DFT results

According to r²SCAN, Al4Co3Pt (space group P4/mmm, #123) has a density of states within about 0.2 eV of the Fermi level of 0.287 states/eV per atom.
According to HSE06, Sn3C2Si3 (space group P3m1) has a density of states within about 0.2 eV of the Fermi level of 0.270 states/eV per atom.
At the PBEsol level, Ge3PtSr (space group I4mm, #107) shows a density of states within about 0.2 eV of the Fermi level of 0.326 states/eV per atom.
According to PBEsol, B4MoRe2 (space group Immm, #71) has a density of states within about 0.2 eV of the Fermi level of 0.538 states/eV per atom.